Computed values

[HSE06-D3(BJ)//r²SCAN+rVV10] otherwise H-covered Si(110), reaction SiH3* + H* → SiH2* + H2(g) (elimination from an adsorbed fragment; the group's H leaves with the other site's H) at two bonded surface atoms (Si-SiH3 and Si-H), 1.25 nm² cell (remark: not checked against measurements; the path's product lies well above the lowest): energy change of reaction, final state = separated products = 2.57 eV, ΔE_rxn (adsorbed products, before desorption) = 2.47 eV, E_des of the gaseous product = 0.10 eV
[HSE06-D3(BJ)//r²SCAN+rVV10] amorphous SiO2 film surface with an areal OH density of 4.1/nm², reaction O-H* + HfCpCl3 → O-HfCl3* + CpH (HfCpCl3 = trichloro(cyclopentadienyl)hafnium) at a full inhibitor layer of acetic acid (bound by AcOH + OH* → C2H3O2* + H2O; 3.4 per nm²), less one molecule per cell,, A = 1.45 nm² per cell (remark: not checked against measurements; one patch of a glass that a learned potential made; the slab has a lower form): ΔETS (vs. separated reactants) = 0.49 eV, activation energy Ea referenced to the adsorbed state = 1.45 eV, shift of the transition-state energy by the inhibitor, inhibited less uninhibited surface, each at its best site = 0.48 eV, ΔEr for forming the adsorbed products from the non-interacting reactants = -0.91 eV, energy of the separated products relative to the separated reactants = -0.63 eV
[r²SCAN+rVV10] bare TiN(100), reaction Ru(tmm)(CO)3 → Ru(tmm)(CO)2* + CO* (Ru(tmm)(CO)3 = tricarbonyl(trimethylenemethane)ruthenium) at a full inhibitor layer of 3-hexyne (bound by hexyne → C6H9* + ½ H2; 2.8 per nm²), 1.78 nm² cell (remark: not checked against measurements; from a constrained structure, not a true saddle): ΔETS (vs. separated reactants) = 1.07 eV, shift of the transition-state energy by the inhibitor, inhibited less uninhibited surface, each at its best site = 1.84 eV
[LAK + Boltzmann transport with a constant mean free path] orthorhombic OsYB4 (Pbam, No. 55), at the r2SCAN equilibrium geometry, lattice constants ordered c < a < b (remark: the same calculation in r2SCAN missed its lab check): ordinary Hall effect (OHE) coefficient in a weak a-axis magnetic field at 295 K (negative for electrons) = -8.46 ×10⁻¹⁰ m³/C, 295 K ordinary Hall coeff. (low field, B along b, − for electrons, + for holes) = -9.57 ×10⁻¹⁰ m³/C, normal Hall coefficient at 295 K in a weak magnetic field parallel to c (negative for n-type conduction) = -8.72 ×10⁻¹⁰ m³/C, ordinary Hall coefficient R0 in the weak-field limit at 295 K, averaged over directions (negative for electron-like carriers) = -8.92 ×10⁻¹⁰ m³/C
[transition-state theory on optB88-vdW//r²SCAN+rVV10 (no better than guessing on published processes)] bare Cu(111) versus methylated amorphous SiO2 (a model of SiOCH), with 2.8 Si-CH3 and 1.4 OH per nm², initial uptake of bis(cyclopentadienyl)ruthenium after the inhibitor aniline (100 Pa; a full layer wherever it stays), precursor pressure at the surface 10 Pa (remark: r2SCAN+rVV10 missed its lab check on sticking probabilities; first steps on ideal surfaces, not a film's selectivity; one patch of a glass that a learned potential made; the slab may have a lower form; this approach missed its lab check on selectivity; uptake on Cu(111) is rough; uptake on SiOCH is rough): log10 of the uptake rate ratio of Cu(111) to SiOCH at 150 °C = 11.2, log10 of the uptake rate ratio of Cu(111) to SiOCH at 250 °C = 8.3, log10 of the uptake rate ratio of Cu(111) to SiOCH at 350 °C = 6.5
[r²SCAN+rVV10//rev-vdW-DF2] cyclo[CH2CHCHCHCHCH] adsorbed on Mo(321) (remark: the same calculation in rev-vdW-DF2 missed its lab check): formation energy with CH4(g) and H2(g) as reference states = 4.36 eV
[transition-state theory on optB88-vdW//r²SCAN+rVV10] bare tetragonal W2N(001), of the β-Mo2N type, MoO2Cl2 adsorbed, 1.46 nm² periodic slab, gas held at 10 Pa (remark: not checked against measurements; its electronic state is in doubt; the slab has a lower form): log₁₀ of the equilibrium fractional surface coverage of the undissociated molecule at 250 °C, reactions excluded = 0.0
[HSE06 hybrid DFT] an adatom of Ni on free-standing monolayer phosphorene (remark: not checked against measurements): binding energy of the free neutral atom to the sheet (positive if bound) = 2.69 eV